Calculations on CaInSi (P3m1) (spin-orbit: if heavy) with isotropic Eliashberg theory in r2SCAN yield a superconducting temperature by isotropic Eliashberg theory in r2SCAN, with any correction for spin-orbit coupling of 5.1 K.
With Eliashberg theory (on r2SCAN's linear response, with PBEsol's spin-orbit correction), we obtain for V3W (R-3m) (spin-orbit: if heavy) a superconducting temperature by isotropic Eliashberg theory in r2SCAN, with any correction for spin-orbit coupling of 10.4 K, a superconducting temperature by anisotropic Eliashberg theory in r2SCAN, with any correction for spin-orbit coupling of 10.6 K, an electron-phonon coupling λ in r2SCAN, with any correction for spin-orbit coupling of 0.90, a logarithmic mean energy of the phonons that couple in r2SCAN, with any correction for spin-orbit coupling of 19.0 meV, a Sommerfeld coefficient γ in r2SCAN, with any correction for spin-orbit coupling of 25.22 mJ/(mol K²) and a London penetration depth without defects in r2SCAN, with any correction for spin-orbit coupling of 40 nm.